1. monoclinic O<sub>5</sub>PPa (space group C2/c, No. 15): r2SCAN mean Pa Bader volume 16.2 Å³, mean P Bader volume 2.8 Å³, mean O Bader volume 18.2 Å³
2. rhombohedral AsBBa<sub>2</sub>Pt<sub>6</sub> (space group R-3m, No. 166): r2SCAN mean Ba Bader volume 23.4 Å³, mean Pt Bader volume 20.9 Å³, mean B Bader volume 7.0 Å³, mean As Bader volume 16.7 Å³